{"formula": "NiRhPtGa", "sg": "I-4m2, no. 119", "xc": "DFT-r2SCAN", "d ln μ/d ln V of the magnetic moment μ": 1.28, "bulk modulus (K) [GPa]": 219}